Simulation summary

B3LYP-D4/C-PCM predicts that the first transition state in the aqueous cleavage of the Ge-Ge bond of GeH2(GeH3)-GeH3 (a cluster model of germanium) by OH⁻ (3 further explicit waters, etchant at 1 mol/L, direct path with no adduct; at this point: Ge-O forms, Ge-Ge breaks and H transfer) (remark: the vibrations don't confirm a saddle) has a r(Ge–Ge_leaving) of 3.118 Å, a modulus of the imaginary frequency ωi of 28 cm⁻¹, a length of the partially formed Ge-O bond of 1.932 Å and an angle between the incoming and leaving groups at the reaction center of 175 deg. B3LYP-D4/C-PCM gives the second transition state in the aqueous cleavage of the Ge-Ge bond of Ge(SiH3)2(OH)-GeH3 (a cluster model of SiGe) by OH⁻ (3 further explicit waters, etchant at 1 mol/L, associative path; at this point: Ge-Ge breaks) a r(Ge–Ge_leaving) of 2.916 Å and a modulus of the imaginary frequency ωi of 96 cm⁻¹. B3LYP-D4/C-PCM gives the transition state in the aqueous oxidation of the Ge-Ge bond of Ge(GeH3)2(OH)-GeH3 (a cluster model of germanium) by peracetic acid (3 further explicit waters, etchant at 1 mol/L, one-step oxidation; at this point: 3 Ge-O bonds form, Ge-Ge breaks and O-O breaks) a r(Ge–Ge_leaving) of 2.607 Å, a modulus of the imaginary frequency ωi of 531 cm⁻¹, a length of the partially formed Ge-O bond of 2.333 Å and an angle between the incoming and leaving groups at the reaction center of 58 deg. B3LYP-D4/C-PCM predicts that the second intermediate in the aqueous cleavage of the Ge-Ge bond of Ge(OH)3-GeH3 (a cluster model of germanium) by HF2⁻ (3 further explicit waters, etchant at 1 mol/L, associative path; at this point: with the bond broken and a new group on the center) has a r(Ge–Ge_leaving) of 4.408 Å, a Ge–F distance to the incoming group of 1.760 Å and an angle θ between the newly formed bond and the bond to the leaving group (LG) of 110 deg. B3LYP-D4/C-PCM gives the intermediate in the aqueous cleavage of the Ge-Ge bond of Ge(GeH3)F2-GeH3 (a cluster model of germanium) by HF (3 further explicit waters, etchant at 1 mol/L, direct path with no adduct; at this point: with the bond broken and a new group on the center) a r(Ge–Ge_leaving) of 4.542 Å. B3LYP-D4/C-PCM gives the intermediate in the aqueous oxidation of the Ge-Ge bond of GeH2(OH)-GeH3 (a cluster model of germanium) by H2O2 (3 further explicit waters, etchant at 1 mol/L, multistep oxidation; at this point: adduct) a r(Ge–Ge_leaving) of 2.447 Å. B3LYP-D4/C-PCM predicts that the transition state in the aqueous cleavage of the Ge-Ge bond of GeH(GeH3)(SiH3)-GeH3 (a cluster model of SiGe) by HF2⁻ (3 further explicit waters, etchant at 1 mol/L, direct path with no adduct; at this point: Ge-F forms, Ge-Ge breaks and H transfer) has a r(Ge–Ge_leaving) of 3.552 Å, a modulus of the imaginary frequency ωi of 47 cm⁻¹, a length of the partially formed Ge-F bond of 1.870 Å and an angle between the incoming and leaving groups at the reaction center of 177 deg. B3LYP-D4/C-PCM gives the intermediate in the aqueous cleavage of the Ge-Ge bond of GeH2(GeH3)-GeH3 (a cluster model of germanium) by water (3 further explicit waters, in pure water, direct path with no adduct; at this point: with the bond broken and a new group on the center) a r(Ge–Ge_leaving) of 4.295 Å, a Ge–O distance to the incoming group of 1.905 Å and an angle θ between the newly formed bond and the bond to the leaving group (LG) of 42 deg. B3LYP-D4/C-PCM predicts that the third transition state in the aqueous cleavage of the Ge-Ge bond of Ge(GeH3)(OH)2-GeH3 (a cluster model of germanium) by water (3 further explicit waters, in pure water, associative path; at this point: 2 H transfers) has a r(Ge–Ge_leaving) of 4.191 Å and a modulus of the imaginary frequency ωi of 185 cm⁻¹. B3LYP-D4/C-PCM gives the first transition state in the aqueous oxidation of the Ge-Ge bond of Ge(OH)3-GeH3 (a cluster model of germanium) by H2O2 (3 further explicit waters, etchant at 1 mol/L, multistep oxidation; at this point: Ge-O forms and 2 H transfers) a r(Ge–Ge_leaving) of 2.445 Å, a modulus of the imaginary frequency ωi of 674 cm⁻¹, a length of the partially formed Ge-O bond of 2.096 Å and an angle between the incoming and leaving groups at the reaction center of 88 deg. B3LYP-D4/C-PCM predicts that the transition state in the aqueous oxidation of the Ge-Ge bond of GeH2(GeH3)-GeH3 (a cluster model of germanium) by H2O2 with HF (3 further explicit waters, etchant at 1 mol/L, its parts already together, one-step oxidation; at this point: 2 Ge-O bonds form, Ge-Ge breaks, O-O breaks and H transfer) has a r(Ge–Ge_leaving) of 2.592 Å, a modulus of the imaginary frequency ωi of 712 cm⁻¹, a length of the partially formed Ge-O bond of 2.593 Å and an angle between the incoming and leaving groups at the reaction center of 53 deg. B3LYP-D4/C-PCM gives the second intermediate in the aqueous cleavage of the Ge-Ge bond of Ge(SiH3)2(OH)-GeH3 (a cluster model of SiGe) by water (3 further explicit waters, in pure water, associative path; at this point: with the bond broken and a new group on the center) a r(Ge–Ge_leaving) of 4.170 Å.